Computed values

intermetallic Y3RhGa3 (space group C2/m, monoclinic), neutral vacant Ga site, Ga-rich growth conditions by DFT-r2SCAN → formation enthalpy 2.29 eV
ordered Ge0.5Si0.5O2 (space group I-4, tetragonal), neutral vacant O site, O-rich growth conditions by DFT-r2SCAN → formation enthalpy 4.14 eV
tetragonal La2CoO4 (space group I4/mmm, tetragonal), neutral vacant O site, O-rich growth conditions by DFT-r2SCAN → formation enthalpy 4.68 eV
Ga2AlN3 (space group Imm2), neutral N vacancy, N-rich by DFT-r2SCAN → formation enthalpy 4.57 eV
La4AuTe3 (lanthanum gold telluride) (space group Pm-3m, cubic), neutral vacant La site, La-rich growth conditions by r2SCAN+rVV10 → formation enthalpy 2.31 eV
BiScSe (bismuth scandium selenide) (space group P4/nmm, tetragonal), neutral vacant Sc site, Sc-rich growth conditions by r2SCAN+rVV10 → formation enthalpy 1.62 eV
Sm5Ir3 (space group P4/ncc), neutral Ir vacancy, Ir-rich by DFT-r2SCAN → formation enthalpy 2.07 eV
CeAgZnAs2 (cerium silver zinc arsenide) (space group P3m1, trigonal), neutral vacant Zn site, Zn-rich growth conditions by r2SCAN+rVV10 → formation enthalpy 0.34 eV